Simulation summary

r2SCAN+rVV10 gives initially bare diamond(100), with symmetric dimers (2×1), after adsorbing 1.0 HF per nm² (surface unit cell of 1.01 nm²) (remark: r2SCAN+rVV10's magnetism here may be an artefact) a mean Bader charge (added H bonded to 1 C) of 0.05 e and a mean H-C bond length (added H bonded to 1 C) of 1.090 Å.